rutile TiO2 (P42/mnm), vanadium (V, which isn't a vacancy) on Ti's site, charge 0, spin 1/2, about C2v symmetry, nucleus: O with 3 Ti at 1.91 to 2.02 Å, 4.62 Å from the atom with the most spin, mean of 4 alike; DD-PBE0 on HSE06 geometries (remark: its structure isn't quite that of the measured centre); ¹⁷O Fermi contact term -0.31 MHz; uniaxial hyperfine constant b of the oxygen-17 nucleus (A∥ = a + 2b) -0.21 MHz; ¹⁷O C_Q 1.41 MHz; atomic spin population (Voronoi partitioning) 0.000 electrons
hexagonal lanthana (P-3m1, No. 164), Cr_La center, charge -2, spin 5/2, about C1 symmetry, nucleus: O with 5 La at 2.42 to 2.80 Å, 3.0 Å from the atom with the most spin; HSE06 (remark: this charge is never the stable one; the ground state is unsure); ¹⁷O Fermi contact term -5.57 MHz; uniaxial hyperfine constant b of the oxygen-17 nucleus (A∥ = a + 2b) -1.33 MHz; ¹⁷O C_Q 1.00 MHz; electric field gradient asymmetry parameter 0.42; atomic spin population (Voronoi partitioning) 0.060 electrons; integrated s spin density inside the atomic PAW sphere 0.003 electrons
theta-aluminum oxide, Ga_Al-Mg_Al pair, charge +1, spin 1, on the Al site with 4 O at a mean 1.77 Å and the Al site with 6 O at a mean 1.93 Å, about C1 symmetry, nucleus: O with 2 Al at 1.83 to 1.97 Å and 1 Mg at 2.12 Å, with the most spin; HSE06; ¹⁷O Fermi contact term -25.1 MHz; uniaxial hyperfine constant b of the oxygen-17 nucleus (A∥ = a + 2b) -60.9 MHz; ¹⁷O C_Q -13.8 MHz; electric field gradient asymmetry parameter 0.30; atomic spin population (Voronoi partitioning) 0.805 electrons; integrated s spin density inside the atomic PAW sphere 0.012 electrons
HZO (Pc, No. 7), C_O-Ti_Hf pair, polar orthorhombic phase, Hf and Zr in alternate (001) planes, charge +1, spin 1/2, on the O site with 2 Hf and 1 Zr at a mean 2.11 Å, about C1 symmetry, nucleus: O with 1 C at 1.38 Å, 1 Ti at 1.98 Å and 1 Zr at 2.27 Å, 1.38 Å from the atom with the most spin; HSE06 (remark: this charge is never the stable one); ¹⁷O Fermi contact term -17.4 MHz; uniaxial hyperfine constant b of the oxygen-17 nucleus (A∥ = a + 2b) -26.3 MHz; ¹⁷O C_Q -5.79 MHz; electric field gradient asymmetry parameter 0.34; atomic spin population (Voronoi partitioning) 0.155 electrons; integrated s spin density inside the atomic PAW sphere 0.003 electrons
tetragonal STO (I4/mcm, No. 140), Cr_Ti center, charge 0, spin 1, about C1 symmetry, nucleus: O with 1 Ti at 1.89 Å, 1 Cr at 2.01 Å and 2 Sr at 2.65 to 2.67 Å, 2.01 Å from the atom with the most spin; HSE06 (remark: some of the distortion may be the host's own); ¹⁷O Fermi contact term 1.83 MHz; uniaxial hyperfine constant b of the oxygen-17 nucleus (A∥ = a + 2b) -1.52 MHz; ¹⁷O C_Q -2.34 MHz; electric field gradient asymmetry parameter 0.13; atomic spin population (Voronoi partitioning) 0.001 electrons; integrated s spin density inside the atomic PAW sphere -0.001 electrons
cubic yttria (Ia-3, No. 206), Zr_Y-V_Y pair, charge -1, spin 1/2, on the Y site with 6 O at a mean 2.28 Å and the Y site with 6 O at a mean 2.28 Å, about C1 symmetry, nucleus: O with 4 Y at 2.26 to 2.37 Å, 2.76 Å from the atom with the most spin; HSE06 (remark: this charge is never the stable one); ¹⁷O Fermi contact term -6.20 MHz; uniaxial hyperfine constant b of the oxygen-17 nucleus (A∥ = a + 2b) -7.51 MHz; ¹⁷O C_Q -0.57 MHz; electric field gradient asymmetry parameter 0.65; atomic spin population (Voronoi partitioning) 0.041 electrons; integrated s spin density inside the atomic PAW sphere 0.001 electrons
baddeleyite (zirconium dioxide), C_O-Sr_Zr pair, charge +1, spin 1/2, on the O site with 3 Zr at a mean 2.09 Å, about C1 symmetry, nucleus: O with 4 Zr at 2.09 to 2.35 Å, 2.58 Å from the atom with the most spin; DD-PBE0 on HSE06 geometries (remark: this charge is never the stable one); ¹⁷O Fermi contact term -2.95 MHz; uniaxial hyperfine constant b of the oxygen-17 nucleus (A∥ = a + 2b) -2.40 MHz; ¹⁷O C_Q -1.23 MHz; atomic spin population (Voronoi partitioning) 0.019 electrons
rutile germania (P42/mnm, No. 136), N_O-N_O pair, charge -1, spin 1/2, about C1 symmetry, nucleus: O with 3 Ge at 1.85 to 1.91 Å, 2.71 Å from the atom with the most spin; HSE06; ¹⁷O Fermi contact term -3.28 MHz; uniaxial hyperfine constant b of the oxygen-17 nucleus (A∥ = a + 2b) -2.53 MHz; ¹⁷O C_Q 7.55 MHz; electric field gradient asymmetry parameter 0.18; atomic spin population (Voronoi partitioning) 0.012 electrons; l = 1 component of the spin population in the atom's PAW sphere 0.010 electrons